DFT results

r²SCAN run on cubic SnGe7 [P-43m, No. 215] finished: mean Sn Bader volume = 27.6 Å³, mean Ge Bader volume = 23.9 Å³
r2SCAN+rVV10 run on monoclinic RbRaAsS4 [P2_1/m, No. 11] finished: mean Rb Bader volume = 29.2 Å³, mean Ra Bader volume = 30.3 Å³, mean As Bader volume = 14.0 Å³, mean S Bader volume = 34.2 Å³
r²SCAN run on tetragonal Y2AgO4 [I4/mmm, No. 139] finished: mean Y Bader volume = 12.8 Å³, mean Ag Bader volume = 15.8 Å³, mean O Bader volume = 12.9 Å³
r²SCAN run on tetragonal Pt2AgGa2 [P4/mbm, No. 127] finished: mean Pt Bader volume = 19.4 Å³, mean Ag Bader volume = 17.1 Å³, mean Ga Bader volume = 11.5 Å³
r²SCAN run on triclinic Fe3Al2Si3 [P-1, No. 2] finished: mean Fe Bader volume = 15.1 Å³, mean Al Bader volume = 5.6 Å³, mean Si Bader volume = 13.1 Å³
r²SCAN run on orthorhombic Zr3TiTe4 [Pmn2_1, No. 31] finished: mean Zr Bader volume = 17.0 Å³, mean Ti Bader volume = 13.8 Å³, mean Te Bader volume = 32.3 Å³
r²SCAN run on Rh6B2P [C2/m] finished: mean Rh Bader volume = 15.1 Å³, mean B Bader volume = 6.5 Å³, mean P Bader volume = 10.9 Å³
r2SCAN+rVV10 run on trigonal Y3Bi2As [P-3m1, No. 164] finished: mean Y Bader volume = 16.8 Å³, mean Bi Bader volume = 43.0 Å³, mean As Bader volume = 36.0 Å³
r²SCAN run on cubic RuPd7 [Fm-3m, No. 225] finished: mean Ru Bader volume = 14.8 Å³, mean Pd Bader volume = 14.9 Å³
r²SCAN run on KSnF3 [P-1] finished: mean K Bader volume = 19.2 Å³, mean Sn Bader volume = 26.3 Å³, mean F Bader volume = 15.9 Å³
r2SCAN+rVV10 run on Fr2O2 [Immm] finished: mean Fr Bader volume = 38.7 Å³, mean O Bader volume = 15.6 Å³
r²SCAN run on rhombohedral Ba2Ag6ZnSn [R-3m, No. 166] finished: mean Ba Bader volume = 31.1 Å³, mean Ag Bader volume = 25.1 Å³, mean Zn Bader volume = 16.1 Å³, mean Sn Bader volume = 31.0 Å³
r2SCAN+rVV10 run on C12H18O5 [P-1] finished: mean C Bader volume = 7.8 Å³, mean H Bader volume = 6.1 Å³, mean O Bader volume = 14.6 Å³
r²SCAN run on orthorhombic HfNiRhCu [Pmmm, No. 47] finished: mean Hf Bader volume = 12.1 Å³, mean Ni Bader volume = 13.2 Å³, mean Rh Bader volume = 17.3 Å³, mean Cu Bader volume = 12.6 Å³
r²SCAN run on monoclinic TiV5C3 [C2/m, No. 12] finished: mean Ti Bader volume = 9.8 Å³, mean V Bader volume = 11.3 Å³, mean C Bader volume = 12.0 Å³
r2SCAN+rVV10 run on monoclinic Na3Ce2NpTe6 [C2/m, No. 12] finished: mean Na Bader volume = 10.3 Å³, mean Ce Bader volume = 22.8 Å³, mean Np Bader volume = 24.0 Å³, mean Te Bader volume = 49.8 Å³
r²SCAN run on orthorhombic Yb2AlGe3 [Pnma, No. 62] finished: mean Yb Bader volume = 16.7 Å³, mean Al Bader volume = 9.9 Å³, mean Ge Bader volume = 28.4 Å³
r2SCAN+rVV10 run on monoclinic CsZnAsTe3 [P2_1/m, No. 11] finished: mean Cs Bader volume = 39.1 Å³, mean Zn Bader volume = 16.1 Å³, mean As Bader volume = 20.4 Å³, mean Te Bader volume = 42.2 Å³
r²SCAN run on hexagonal Ca2ZrIr3 [P6_3/mmc, No. 194] finished: mean Ca Bader volume = 12.8 Å³, mean Zr Bader volume = 14.4 Å³, mean Ir Bader volume = 25.4 Å³
r²SCAN run on monoclinic Zr2VSe4 [C2/m, No. 12] finished: mean Zr Bader volume = 14.2 Å³, mean V Bader volume = 11.6 Å³, mean Se Bader volume = 28.0 Å³
r²SCAN run on orthorhombic Mg5Ag6 [Immm, No. 71] finished: mean Mg Bader volume = 6.5 Å³, mean Ag Bader volume = 28.9 Å³
r²SCAN run on NbNiAl [Imma] finished: mean Nb Bader volume = 15.9 Å³, mean Ni Bader volume = 17.0 Å³, mean Al Bader volume = 9.1 Å³
r²SCAN run on monoclinic Tm2S3 [P2_1/m, No. 11] finished: mean Tm Bader volume = 14.4 Å³, mean S Bader volume = 27.2 Å³
r2SCAN+rVV10 run on triclinic C5H7N11O6 [P-1, No. 2] finished: mean C Bader volume = 7.5 Å³, mean H Bader volume = 3.1 Å³, mean O Bader volume = 15.3 Å³, mean N Bader volume = 11.2 Å³
r2SCAN+U run on orthorhombic Gd2PuO6 [Immm, No. 71] finished: mean Gd Bader volume = 13.8 Å³, mean Pu Bader volume = 13.6 Å³, mean O Bader volume = 12.5 Å³
r2SCAN+rVV10 run on orthorhombic BaAu2AsSe4 [I222, No. 23] finished: mean Ba Bader volume = 28.5 Å³, mean Au Bader volume = 26.8 Å³, mean As Bader volume = 19.0 Å³, mean Se Bader volume = 29.9 Å³
r²SCAN run on skutterudite Sn3Ir2Se3 [R-3, No. 148] finished: mean Sn Bader volume = 21.2 Å³, mean Ir Bader volume = 21.7 Å³, mean Se Bader volume = 24.9 Å³
r2SCAN+rVV10 run on cubic Cs2PoCl6 [Fm-3m, No. 225] finished: mean Cs Bader volume = 37.0 Å³, mean Po Bader volume = 18.1 Å³, mean Cl Bader volume = 32.2 Å³
r²SCAN run on orthorhombic YSc3Ga2 [Pmc2_1, No. 26] finished: mean Y Bader volume = 18.5 Å³, mean Sc Bader volume = 14.8 Å³, mean Ga Bader volume = 36.7 Å³
r2SCAN+U run on monoclinic Ba2VO4 [P2_1/c, No. 14] finished: mean Ba Bader volume = 24.1 Å³, mean V Bader volume = 8.3 Å³, mean O Bader volume = 16.2 Å³
r²SCAN run on La2MgIr4P3 [P-4m2] finished: mean La Bader volume = 19.1 Å³, mean Mg Bader volume = 5.4 Å³, mean Ir Bader volume = 20.9 Å³, mean P Bader volume = 15.9 Å³
r²SCAN run on monoclinic Sr4Ca3Ag2 [C2/m, No. 12] finished: mean Sr Bader volume = 35.7 Å³, mean Ca Bader volume = 37.7 Å³, mean Ag Bader volume = 58.7 Å³